Computed values

Compound, Space group, System, Functional, Remark, Formation energy [eV]
alpha-tin monoxide, "P4/nmm, No. 129", "neutral vacant O site, under -0.75% of biaxial strain in the (001) plane, 32-atom cell, O-rich", r²SCAN, doubtful: it includes the strain energy of another functional's geometry, 4.23
GeN₈Si₅, "Pm, No. 6", "neutral vacant N site (site 5 of 8), 28-atom cell, from the pure elements", PET-OMat-S (machine-learned potential), -, 4.87
Ge₃Si₅, "Amm2, No. 38", "neutral vacant Si site (next to 4 Ge), 32-atom cell, Ge-rich", GGA-PBEsol, doubtful, 2.44
rutile-type iridium oxide, -, "neutral O self-interstitial, 24-atom cell, Ir-rich", SCAN, doubtful: it includes the strain energy of another functional's geometry, 4.83
InN₂Sc, "R3̄m, No. 166", "neutral vacant N site, 28-atom cell, from the pure elements", GGA-PBE, doubtful: it includes the strain energy of another functional's geometry, 2.68
GeSiTi₂, "P2₁/m, No. 11", "neutral vacant Ti site (site 4 of 4), 32-atom cell, from the pure elements", GGA-PBEsol, -, 2.62
AlPSe₄, "C2, No. 5", "neutral vacant Al site, 36-atom cell, from the pure elements", rev-vdW-DF2, -, 3.46
GeSi₃Ti₄, "Fmmm, No. 69", "neutral vacant Si site (next to 2 Ge, 2 Si and 8 Ti), 32-atom cell, from the pure elements", GGA-PBEsol, -, 2.17